DFT results

Compound & Case & Functional & Remark & ⟨φ⟩_top − ⟨φ⟩_bottom (layer averages of the electrostatic potential at the atoms) [mV] \\
\hline
bilayer CdI₂ (antiparallel, AbC AcB stacking) & sites labeled bottom to top, uppercase for anions and lowercase for cations & HSE06 on r2SCAN+rVV10 geometries & not checked against measurements & 4.0 \\
parallel-aligned van der Waals bilayer of MoSi₂N₄ with an AbBcBbA bottom layer and a BcCaCcB top layer & layers pressed together at 8 GPa, registry given from bottom to top, anions as capital letters & rev-vdW-DF2 with spin-orbit coupling & not checked against measurements & 349.2 \\